First-principles data

Within r2SCAN+rVV10, cubic Al<sub>5</sub>Co<sub>3</sub> (Im-3m, No. 229) is found to have a density of states within about 0.2 eV of the Fermi energy of 0.303 states/eV per atom, a spin polarization around the Fermi energy of -10.29 % and a maximum local spin moment of 0.744 μB.
tetragonal ordered Si<sub>0.5</sub>Ge<sub>0.5</sub> (I-4m2, No. 119) (ε<sub>biax</sub> = -2.4% in the (001) plane, all other strains zero) was studied in Tersoff (force field), where its lowest zone-center optical phonon frequency (negative if imaginary) equals 147.1 1/cm.
Within DFT (PBE), orthorhombic TiVO<sub>4</sub> (Pnc2, No. 30) (-3.6% isotropic strain within the (100) plane) is found to have a magnetization M of 0.2 μB per atom.
MgAu3 (Cmmm) was studied in AM05 (remark: doubtful), where its density of states within about 0.2 eV of the Fermi energy equals 0.347 states/eV per atom and its average Fermi velocity equals 9.376 10⁵ m/s.
Within SevenNet-0 (machine-learned potential), B2 TaMo is found to have an aggregate compressional wave velocity V<sub>P</sub> of 4.636 km s⁻¹, a polycrystalline shear wave velocity of 1.763 km s⁻¹ and a θ<sub>D</sub> from elastic constants of 231.9 K.
rhombohedral CoNi<sub>3</sub>Si<sub>4</sub> (R3, No. 146) (ε<sub>biax</sub> = +2% in the (0001) plane, all other strains zero) was studied in DFT (PBE), where its theoretical E<sub>g</sub> equals 0.0 eV.
Within GFN1-xTB (tight binding), orthorhombic Ti<sub>2</sub>NbVN<sub>4</sub> (Pmmm, No. 47) is found to have an atomic volume of 8 Å3/atom.
Within PET-MAD-S 1.6 (machine-learned potential), hexagonal ZrBeSi (P6<sub>3</sub>/mmc, No. 194) (ε<sub>biax</sub> = -3% in the (11-20) plane, all other strains zero) (remark: without LO-TO splitting) is found to have a maximum zone-center phonon frequency (no LO-TO splitting) of 760 1/cm.